| formula | symmetry | system | method | remark | result |
|---|---|---|---|---|---|
| Ag3 Cd5 Mg1 Y3 | No. 44 | - | LDA | doubtful: it includes the strain energy of another functional's geometry | heat of formation -0.33 eV/atom |
| Co5 Fe1 Ni12 | No. 65 | - | r2SCAN | - | unit-cell parameter a 10.45 angstrom; length of lattice vector b 10.56 angstrom; cell parameter along the c axis 3.460 angstrom; ρ_calc 9.168 g cm⁻³; average distance from each atom to its closest neighbor 2.449 angstrom; smallest interatomic separation 2.431 angstrom |
| C6 Ta1 V5 | No. 12 | (010) face, d_slab = 4.4 Å | r²SCAN+D3(BJ) | - | density of electronic states g(E) within roughly 0.2 eV on either side of the Fermi level 0.637 states/eV per atom |
| Ti6Ru5Ir | Immm | Mn substituting for Ti (next to 2 Ir and 6 Ru), 1 in 12 | PBEsol | doubtful: it relaxed to a cell whose proportions differ from the given one's by over 8% | substitution energy E_sub 1.52 eV |
| Ge2 S3 Si1 Sn1 Te5 | No. 1 | - | SCAN+rVV10 | doubtful | m_h* (harmonic average over directions) 0.688 m0 |
| SrMnF6 | R-3m | (11-20) surface, 3.6 Å film | HISS | - | calculated E_g 6.47 eV |
| Ca2 Ga3 In1 Rh4 | No. 115 | neutral gallium-site vacancy (5-fold site), supercell size: 30 atoms | HSE06 | - | density of electronic states g(E) within roughly 0.4 eV on either side of the Fermi level 0.341 states/eV per atom |
| Zr4NiGe | I422 | (100) surface, 13.0 Å film | r2SCAN | - | work function 2.96 eV |